Within r2SCAN+U shifted to the HSE06 gap, BaCaFeF$_7$ (space group P2/c, No. 13) is found to have a static refractive index n(0) of 1.53, an electronic part of the relative permittivity (ε$_{el}$) of 2.35, a refractive index at 589 nm of 1.55, an optical anisotropy Δn in the long-wavelength limit of 0.016, a double refraction for 589 nm light of 0.017 and an Abbe no. of 63.

C$_8$H$_{11}$N$_4$NaO$_8$ (space group P-1, No. 2) was studied in r2SCAN+rVV10 shifted to the HSE06 gap, where its static refractive index n(0) equals 1.68, its electronic part of the relative permittivity (ε$_{el}$) equals 2.83, its refractive index at 589 nm equals 1.71, its optical anisotropy Δn in the long-wavelength limit equals 0.308, its double refraction for 589 nm light equals 0.340 and its Abbe no. equals 30.

SrEuBr$_4$ (space group P2/m, No. 10) was studied in r2SCAN+rVV10 shifted to the HSE06 gap, where its static refractive index n(0) equals 1.73, its electronic part of the relative permittivity (ε$_{el}$) equals 3.00, its refractive index at 589 nm equals 1.76, its optical anisotropy Δn in the long-wavelength limit equals 0.043, its double refraction for 589 nm light equals 0.050 and its Abbe no. equals 30.

Within r2SCAN+U shifted to the HSE06 gap, LaTi$_3$O$_7$ (space group P2$_1$/m, No. 11) is found to have a static refractive index n(0) of 2.51, an electronic part of the relative permittivity (ε$_{el}$) of 6.31, a refractive index at 589 nm of 1.74, an optical anisotropy Δn in the long-wavelength limit of 0.437, a double refraction for 589 nm light of 0.777 and a direct optical absorption onset E$_{onset}$ at 1 μm⁻¹ of 1.39 eV.

LiZrIrPb (space group F-43m) was studied in r2SCAN shifted to the HSE06 gap, where its static refractive index n(0) equals 3.97, its electronic part of the relative permittivity (ε$_{el}$) equals 15.8, its refractive index at 589 nm equals 4.84, its direct optical absorption onset E$_{onset}$ at 1 μm⁻¹ equals 2.37 eV, its calculated absorption onset energy minus bandgap equals 0.38 eV and its direct optical absorption onset E$_{onset}$ at 10 μm⁻¹ equals 2.54 eV.

Within r2SCAN shifted to the HSE06 gap, SrPtNpO$_6$ (space group P-31c, No. 163) is found to have a static refractive index n(0) of 2.20, an electronic part of the relative permittivity (ε$_{el}$) of 4.86, a refractive index at 589 nm of 2.31, an optical anisotropy Δn in the long-wavelength limit of 0.251, a double refraction for 589 nm light of 0.307 and an Abbe no. of 14.

Li4CrVO6 (space group C2) was studied in r2SCAN+U shifted to the HSE06 gap, where its static refractive index n(0) equals 2.25, its electronic part of the relative permittivity (ε$_{el}$) equals 5.05, its refractive index at 589 nm equals 2.46, its optical anisotropy Δn in the long-wavelength limit equals 0.204, its double refraction for 589 nm light equals 0.322 and its direct optical absorption onset E$_{onset}$ at 1 μm⁻¹ equals 2.50 eV.

CsRhMo2O8 (space group C2/m) was studied in r2SCAN shifted to the HSE06 gap, where its static refractive index n(0) equals 2.01, its electronic part of the relative permittivity (ε$_{el}$) equals 4.03, its refractive index at 589 nm equals 2.09, its optical anisotropy Δn in the long-wavelength limit equals 0.093, its double refraction for 589 nm light equals 0.153 and its Abbe no. equals 14.

TlZn$_2$NpBr$_8$ (space group R-3, No. 148) was studied in r2SCAN+rVV10 shifted to the HSE06 gap, where its static refractive index n(0) equals 1.89, its electronic part of the relative permittivity (ε$_{el}$) equals 3.56, its refractive index at 589 nm equals 1.93, its optical anisotropy Δn in the long-wavelength limit equals 0.023, its double refraction for 589 nm light equals 0.026 and its Abbe no. equals 32.

Mg2CoNpO6 (space group R3) was studied in r2SCAN+U shifted to the HSE06 gap, where its static refractive index n(0) equals 2.14, its electronic part of the relative permittivity (ε$_{el}$) equals 4.59, its refractive index at 589 nm equals 2.24, its optical anisotropy Δn in the long-wavelength limit equals 0.010, its double refraction for 589 nm light equals 0.016 and its Abbe no. equals 15.

Cu2NiTaO6 (space group P1) was studied in r2SCAN+U shifted to the HSE06 gap, where its static refractive index n(0) equals 2.88, its electronic part of the relative permittivity (ε$_{el}$) equals 8.28, its optical anisotropy Δn in the long-wavelength limit equals 0.553, its double refraction for 589 nm light equals 0.935, its direct optical absorption onset E$_{onset}$ at 1 μm⁻¹ equals 1.77 eV and its calculated absorption onset energy minus bandgap equals 0.07 eV.

Within r2SCAN+U shifted to the HSE06 gap, SrLaFeO$_4$ (space group I4mm, No. 107) is found to have a static refractive index n(0) of 2.10, an electronic part of the relative permittivity (ε$_{el}$) of 4.42, a refractive index at 589 nm of 2.17, an optical anisotropy Δn in the long-wavelength limit of 0.001, a double refraction for 589 nm light of 0.006 and an Abbe no. of 23.

Within r2SCAN+U+rVV10 shifted to the HSE06 gap, Tl$_2$MoCl$_6$ (space group I4/mmm, No. 139) is found to have a static refractive index n(0) of 2.19, an electronic part of the relative permittivity (ε$_{el}$) of 4.80, a refractive index at 589 nm of 2.44, an optical anisotropy Δn in the long-wavelength limit of 0.133, a double refraction for 589 nm light of 0.349 and a direct optical absorption onset E$_{onset}$ at 1 μm⁻¹ of 2.22 eV.

Within r2SCAN+U shifted to the HSE06 gap, Li$_4$FeGeO$_6$ (space group C2, No. 5) is found to have a static refractive index n(0) of 2.18, an electronic part of the relative permittivity (ε$_{el}$) of 4.74, a refractive index at 589 nm of 2.07, an optical anisotropy Δn in the long-wavelength limit of 0.327, a double refraction for 589 nm light of 0.681 and a direct optical absorption onset E$_{onset}$ at 1 μm⁻¹ of 1.82 eV.

K$_3$Tl$_3$HgBr$_8$ (space group R-3m, No. 166) was studied in r2SCAN+rVV10 shifted to the HSE06 gap, where its static refractive index n(0) equals 1.88, its electronic part of the relative permittivity (ε$_{el}$) equals 3.52, its refractive index at 589 nm equals 1.94, its optical anisotropy Δn in the long-wavelength limit equals 0.041, its double refraction for 589 nm light equals 0.050 and its Abbe no. equals 19.

Li$_2$CaTa$_2$O$_7$ (space group Cmcm, No. 63) was studied in r2SCAN shifted to the HSE06 gap, where its static refractive index n(0) equals 2.00, its electronic part of the relative permittivity (ε$_{el}$) equals 3.99, its refractive index at 589 nm equals 2.04, its optical anisotropy Δn in the long-wavelength limit equals 0.040, its double refraction for 589 nm light equals 0.038 and its Abbe no. equals 32.